monoclinic HfO<sub>2</sub> in P2<sub>1</sub>/c, nickel at the hafnium position, charge 0, spin 1, about C1 symmetry, nucleus: Hf with 7 O at 2.04 to 2.25 Å, 3.82 Å from the atom with the most spin | r2SCAN on HSE06 geometries (remark: the ground state is unsure) | net spin on the atom (in its Voronoi cell) -0.012 electrons